When an O atom (bonded to 1 In and 2 Ga; 3.75 Å from the defect) at interstitial H (charge +1; as a hydroxyl; nearest metals Zn at 2.4 Å, Zn at 2.4 Å, Zn at 2.6 Å, Ga at 2.8 Å and Zn at 2.8 Å) in a-InGaZnO (In:Ga:Zn = 1:3:6) is calculated with DFT (r2SCAN) (remark: such values missed their lab check; a learned potential made the glass; includes a lasting rearrangement of the glass), the NQCC C_Q for ¹⁷O is 5.03 MHz and the quadrupole asymmetry parameter η is 0.51. We ran HSE06 on r2SCAN geometries on an O atom (bonded to 2 In and 1 Ga; 2.78 Å from the defect) at an O vacancy holding two H (charge +2; as one H on metal and a hydroxyl; the missing O was bonded to 2 In and 2 Ga; nearest metals Ga at 1.7 Å, In at 2.3 Å, In at 2.4 Å, Ga at 2.6 Å and In at 3.5 Å) in a-InGaZnO (In:Ga:Zn = 3:2:1) (remark: such values missed their lab check; a learned potential made the glass) and found that its NQCC C_Q for ¹⁷O is 6.34 MHz. When an O atom (bonded to 4 Ga; 2.90 Å from the defect) at an O vacancy (charge +2; the missing O was bonded to 3 Ga; nearest metals Ga at 1.6 Å, Ga at 2.1 Å, Ga at 2.2 Å, Ga at 3.1 Å and Ga at 3.3 Å) in am-Ga2O3 is calculated with DFT (r2SCAN) (remark: such values missed their lab check; a learned potential made the glass; includes a lasting rearrangement of the glass), the NQCC C_Q for ¹⁷O is 1.68 MHz and the quadrupole asymmetry parameter η is 0.67. When an O atom (bonded to 2 In and 2 Zn; 2.67 Å from the defect) at an O vacancy (charge 0; the missing O was bonded to 3 In and 1 Zn; nearest metals In at 2.1 Å, Zn at 2.1 Å, In at 2.1 Å, In at 2.4 Å and In at 3.8 Å) in non-crystalline In-Zn oxide of metal composition In:Zn = 5:1 is calculated with DFT (r2SCAN) (remark: such values missed their lab check; a learned potential made the glass; it may ionize in a larger cell), the NQCC C_Q for ¹⁷O is -2.56 MHz and the quadrupole asymmetry parameter η is 0.31. When an O atom (bonded to 2 Ga and 1 Zn; 2.51 Å from the defect) at an O vacancy holding one H (charge +1; as H on metal; the missing O was bonded to 1 Ga and 2 Zn; nearest metals Zn at 1.6 Å, Zn at 1.9 Å, Ga at 2.8 Å, Ga at 3.2 Å and Ga at 3.4 Å) in non-crystalline Ga-Zn oxide of metal composition Ga:Zn = 1:1 is calculated with DFT (r2SCAN) (remark: such values missed their lab check; a learned potential made the glass; includes a lasting rearrangement of the glass), the NQCC C_Q for ¹⁷O is 4.42 MHz and the quadrupole asymmetry parameter η is 0.07. We ran LAK on r2SCAN geometries on an O atom (bonded to 1 Ga and 2 Zn; 2.85 Å from the defect) at an O vacancy (charge 0; the missing O was bonded to 3 Ga; nearest metals Ga at 1.4 Å, Ga at 1.5 Å, Ga at 2.8 Å, Ga at 3.4 Å and Ga at 3.6 Å) in amorphous Ga-Zn oxide (Ga:Zn = 2:1) (remark: such values missed their lab check; a learned potential made the glass; includes a lasting rearrangement of the glass; the sign means little, as η is near 1) and found that its NQCC C_Q for ¹⁷O is -3.51 MHz. We ran HSE06 on r2SCAN geometries on an O atom (bonded to 1 Ga and 2 Zn; 3.14 Å from the defect) at an O vacancy holding one H (charge +1; as H on metal; the missing O was bonded to 1 Ga and 3 Zn; nearest metals Ga at 1.8 Å, Zn at 2.1 Å, Zn at 2.6 Å, Zn at 2.8 Å and Ga at 3.2 Å) in amorphous Ga-Zn oxide (Ga:Zn = 1:5) (remark: such values missed their lab check; a learned potential made the glass) and found that its NQCC C_Q for ¹⁷O is 3.69 MHz. We ran LAK on r2SCAN geometries on an O atom (bonded to 1 In and 2 Ga; 3.21 Å from the defect) at an O vacancy (charge +2; the missing O was bonded to 2 Ga and 1 Zn; nearest metals Zn at 2.0 Å, Ga at 2.4 Å, Ga at 3.0 Å, Zn at 3.5 Å and In at 3.6 Å) in amorphous In-Ga-Zn oxide (In:Ga:Zn = 1:4:1) (remark: such values missed their lab check; a learned potential made the glass) and found that its NQCC C_Q for ¹⁷O is 4.61 MHz.